DFT results

InGa2Al3N6 (P3m1, #156), Zn on the Al site (site 1 of 3), 1/9 substitution by DFT (PBEsol) => substitution energy 4.1 eV
CsCl-type RuSi (Pm-3m), Ga substituting for Si, 1 in 16 by SevenNet-0 (machine-learned potential) => substitution energy 0.2 eV
Hf3TiS5Se3 (P3m1, #156), Nb on the Ti site, 1/4 substitution by PBE+D3(BJ) => substitution energy 1.0 eV
A15 Nb3Au, Li on the Au site, 1/8 substitution by DFT (LDA) (remark: doubtful: it includes the strain energy of another functional's geometry) => substitution energy 1.7 eV
Fe3Co2Ni (P4/mmm, #123), Cu on the Ni site, 1/4 substitution by DFT (PBE) => substitution energy 0.4 eV
Au2Pb (Fd-3m, #227), Al on the Pb site, 1/8 substitution by DFT (PBE) (remark: doubtful: it includes the strain energy of another functional's geometry) => substitution energy 0.8 eV
NbSiC2 (P6_3mc, #186), Al on the Si site, 1/8 substitution by DFT (r2SCAN) (remark: doubtful: it includes the strain energy of another functional's geometry) => substitution energy -0.4 eV
AuInSeTe (R3m, #160), Pb on the In site, 1/7 substitution by DFT (PBE) => substitution energy -0.1 eV
Sn3GeSi2N8 (Pm, #6), Al on the Sn site (site 1 of 3), 1/6 substitution by DFT (PBE) (remark: doubtful) => substitution energy -2.2 eV
LiGa3 (Pm-3m), Zr substituting for Li, 1 in 8 by SevenNet-0 (machine-learned potential) => substitution energy -1.1 eV
ordered Cd0.25Zn0.75Se (P-43m, #215), Sb on the Cd site, 1/4 substitution by RPBE (remark: doubtful: it includes the strain energy of another functional's geometry) => substitution energy 2.8 eV
InAl5N6 (Cm, #8), B on the Al site (site 4 of 5), 1/10 substitution by DFT (PBE) (remark: doubtful: it includes the strain energy of another functional's geometry) => substitution energy 2.9 eV
trigonal selenium (P3_121, #152), substitutional As dopant, 1/27 substitution by vdW-DF-C09 (remark: doubtful: it includes the strain energy of another functional's geometry) => substitution energy 0.1 eV
SrBi2O6 (P-31m, #162), N on the O site, 1/18 substitution by DFT (PBEsol) => substitution energy 4.5 eV
Si2GeN4 (P2_1/m, #11), O on the N site (site 2 of 4), 1/16 substitution by DFT (PBE) => substitution energy 0.6 eV
TiNbCo4 (F-43m, #216), Ta on the Nb site, 1/4 substitution by PET-OMat-S (machine-learned potential) => substitution energy -0.2 eV